{"formula": "ordered Zr0.75Ti0.25Sb", "sg": "#164", "xc": "HSE06", "N(E) within ~0.4 eV of EF [states/eV per atom]": 0.434}
{"formula": "Ca8Hg6AlCd", "sg": "Cmmm", "xc": "PBEsol", "volume [Å3/atom]": 25.7}
{"formula": "CsPdC2N2Br", "sg": "#139", "case": "at p = 2 GPa", "xc": "PBEsol", "calculated bandgap [eV]": 0.71}
{"formula": "AgNaMnTe2", "sg": "#22", "xc": "HSE06", "calculated bandgap [eV]": 1.81}
{"formula": "Na2CdGeS4", "sg": "#31", "xc": "LAK", "calculated direct band gap [eV]": 2.475}
{"formula": "CoCrRhSe4", "sg": "#8", "xc": "PET-OMat-S (machine-learned potential)", "heat of formation [eV atom⁻¹]": -0.37}
{"formula": "Nb5Co", "sg": "#65", "xc": "r²SCAN", "cell length a [angstrom]": 4.575, "unit cell dimension b [angstrom]": 13.41, "lattice constant c [angstrom]": 3.258, "crystal density [g/cm^3]": 8.696, "average nearest-neighbor distance ⟨dNN⟩ [angstrom]": 2.713}
{"formula": "Lu2GeSe", "sg": "#166", "case": "at the lattice parameters of Lu2SiSe", "xc": "HSE06", "second-order elastic constant C33 [GPa]": 132.2, "second-order elastic constant C44 [GPa]": 61.77, "Poisson's ratio (Voigt–Reuss–Hill average)": 0.218, "isotropic aggregate VP [km s⁻¹]": 3.994, "polycrystalline shear wave velocity [km s⁻¹]": 2.398, "Debye temperature from elastic constants [K]": 276.2}
{"formula": "MgPbSnS3", "sg": "#156", "xc": "r²SCAN", "hole effective mass (harmonic mean over directions) [m_e]": 0.236, "G_VRH [GPa]": 32.96, "Young's modulus E in the Hill approximation [GPa]": 84.49, "second-order elastic constant C11 [GPa]": 99.94, "second-order elastic constant C12 [GPa]": 43.03}
{"formula": "scheelite-type SrZnF4", "case": "+1.5% biaxial strain in (100), no Poisson relaxation", "xc": "HSE06", "calculated bandgap [eV]": 7.45}
{"formula": "Co5Pd2Ni", "sg": "#160", "xc": "PET-OMat-S (machine-learned potential)", "volume [Å3/atom]": 12.2}
{"formula": "LiGaSnSe4", "sg": "#40", "xc": "PBEsol", "remark": "doubtful: the gap is so narrow that the bands may be inverted", "hole effective mass (harmonic mean over directions) [m_e]": 0.704}